Calculated properties

| Compound | Symmetry | Case | Method | Remark | Result |
|---|---|---|---|---|---|
| amorphous In-Ga-Zn oxide (In:Ga:Zn = 2:3:1) | - | O atom (bonded to 1 In, 2 Ga and 1 Zn at 1.88 to 2.29 Å), defect-free, quenched sample 5 | HSE06 on r²SCAN geometries | such values missed their lab check; a learned potential made the glass | C_Q (e²qQ/h) of ¹⁷O -3.29 MHz |
| sublimation Hf2(C6H15NSi)2(NMe2)4(s) → Hf2(C6H15NSi)2(NMe2)4(g) (C6H15NSi has SMILES CC[Si]([N-2])(CC)CC) | - | molecular crystal, space group P21/c, 2 formula units per primitive cell, hypothetical packing copied from the Ti analogue | r²SCAN+rVV10//rev-vdW-DF2 | the same calculation in rev-vdW-DF2 missed its lab check on differences between like compounds | electronic sublimation energy (no vibrational corrections) 159.3 kJ/mol; enthalpy change on sublimation at 298 K 157.0 kJ/mol |
| ZnS | F-43m, No. 216 | in tension along [100], other stresses relaxed | r²SCAN | - | ε_trans (⊥ load, ⊥ [010]) at ε_axial = +15% -4.7 %; ε_trans (⊥ load, ⊥ [010]) at ε_axial = +17.5% -5.2 %; ε_trans (⊥ load, ⊥ [010]) at ε_axial = +20% -5.7 %; ε_trans (⊥ load, ⊥ [010]) at ε_axial = +22.5% -6.2 %; ε_trans (⊥ load, ⊥ [010]) at ε_axial = +25% -6.6 %; ε_trans (⊥ load, ⊥ [010]) at ε_axial = +27.5% -6.9 % |
| amorphous SiO_x network with stoichiometry x = 1.75 (represented by Si₄₀O₇₀) | - | reaction Si-O + HCl → Si-Cl + H-O of one molecule with one Si-O bond, at one 1.63 Å bond picked as typical, with the attacked Si bonded to 4 O, and the leaving O to 2 Si at an angle of 137° to the bond | rev-vdW-DF2 on r²SCAN+rVV10 geometries | the same calculation in r2SCAN+rVV10 missed its lab check on reaction energies; the glass is a bond-switching model | ΔE_r with respect to the isolated gas molecule and the empty glass host (exothermic if < 0) 0.89 eV |
| β-Ga₂O₃ | - | substitutional Al impurity at the Ga site neighboring an O vacancy (AlGa–VO), on the O site with 3 Ga neighbours at a mean 1.91 Å and the Ga site with 6 O neighbours at a mean 2.00 Å, net spin 1 μB at charge +1 and 0 μB at charge 0, in a metastable form at charge 0 | DD-r²SCAN | one charge is never the lowest (negative U); the pair isn't bound at some charges; one vibration describes it poorly; such barriers missed their lab check, and real ones can be far lower | classical activation energy for electron capture at charge +1, from the CC diagram 0.13 eV; activation barrier for capture of an electron at charge +1, Marcus model 0.00 eV |
| gaseous ZnMe(OMe) | - | name: methoxo(methyl)zinc | binary-encounter-Bethe (BEB) theory on G0W0 levels//ωB97X-D3(BJ) | not checked against measurements | ⟨σ_ion v⟩ for Maxwellian electrons at kT_e = 2 eV 2.4e-16 m³/s; ⟨σ_ion v⟩ for Maxwellian electrons at kT_e = 3 eV 2e-15 m³/s; ⟨σ_ion v⟩ for Maxwellian electrons at kT_e = 5 eV 1.3e-14 m³/s; ⟨σ_ion v⟩ for Maxwellian electrons at kT_e = 10 eV 7e-14 m³/s |
| wurtzite GaN | P63mc | Ge on Ga's site next to a vacancy of N, net spin 0 μB at charge +2 and 1 μB at charge +1, in a metastable form at charge +1 | HISS | the pair isn't bound at some charges; such values missed their lab check | E_rel (q = +2, from the q = +1 geometry) 0.84 eV; mean number of phonons emitted (Huang–Rhys factor) on relaxing in charge state +2 from the charge +1 geometry 36; effective phonon energy at charge +2, +2/+1 configuration coordinate 20 meV; E_rel (q = +1, from the q = +2 geometry) 0.85 eV; mean number of phonons emitted (Huang–Rhys factor) on relaxing in charge state +1 from the charge +2 geometry 35; effective phonon energy at charge +1, +2/+1 configuration coordinate 21 meV |
| amorphous In-Zn oxide (In:Zn = 5:1) | - | O atom (bonded to 3 In and 1 Zn; 3.34 Å from the defect) at interstitial H (charge -1; as a hydroxyl; nearest metals Zn at 2.5 Å, Zn at 2.7 Å, In at 2.8 Å, In at 2.8 Å and In at 2.9 Å) | HSE06 on r²SCAN geometries | such values missed their lab check; a learned potential made the glass; it may ionize in a larger cell; metals trap two of the electrons, and in HSE06 such forms are almost never as stable as charge +1 | C_Q (e²qQ/h) of ¹⁷O 2.33 MHz |
| H-covered Si(001)-2×1, strained by −1.5% in its plane | - | neutral N atom on Si's site, 2.29 nm² cell | RPBE//r²SCAN+rVV10 | r2SCAN+rVV10 missed its lab check; includes a rearrangement of the surface; the dopant has lost some of that site's bonds | E(layer 2) − E(layer 9) -0.69 eV |
| amorphous HfO₂ on an amorphous InGa₃Zn₂O₈ substrate | - | added N atom (bonded to 3 Hf at 2.01 to 2.09 Å; 1.0 Å into the amorphous HfO2 from the interface) at an O vacancy with added N (charge -1; 1.0 Å into the amorphous HfO2 from the interface) in a stack | HSE06 ΔSCF | atoms' shifts narrowly missed their lab check; one small model of the interface | core-level N 1s binding energy (on a scale that puts the mean O 1s line of the amorphous HfO2 at 531 eV, calibrated to one measured line of each element) 396.14 eV |
| aqueous oxidation of the Si-As bond of SiH2(OH)-AsH2 (a cluster model of arsenic-doped silicon) by ClO⁻ | - | 3 further explicit waters, etchant at 1 mol/L, an alternative to the lowest path found, multistep oxidation | ωB97M-V/SMD//B3LYP-D4 | this method missed its lab check; only the oxidant's O transfer was searched, and its Cl transfer may be much faster | Gibbs free energy of activation ΔG‡ at 25 °C for the greatest climb from the reactants or any previously reached minimum 49.6 kJ/mol |
| Ga₇AlAs₈ | F-43m, No. 216 | substitutional I impurity at the As site (IAs), an ordered alloy, on the 16e site with 1 Al + 3 Ga neighbours at a mean 2.45 Å, with the pure elements as reservoirs | rev-vdW-DF2 with HSE06 band edges | not checked against measurements | midgap formation energy 1.80 eV; q minimizing the formation energy E_f(q) at E_F = E_g/2 above the VBM 2 e |